First-principles data

MACE-MPA-0 (machine-learned potential) predicts that AgNi2Ge (space group Fm-3m) has a cell volume per atom of 13.4 A^3/atom.